DFT results

According to TM, GaIrO4 (space group I41md, tetragonal) has an average DOS within approximately ±0.4 eV of the Fermi level of 0.380 states/eV per atom.

According to PBEsol, the ZnBeTe2 (010) surface (space group Pmc21, orthorhombic) (14.3 Å film) has a CBM depth below vacuum of 3.32 eV.